Calculated properties

* CdAl2SnO6 in P-3m1, -1% biaxial strain in the (0001) plane: MACE-MPA-0+D3(BJ) (machine-learned potential) strain energy per atom 1.298 meV atom⁻¹, average in-plane stress (σxx + σyy)/2 (tensile > 0) -1.920 GPa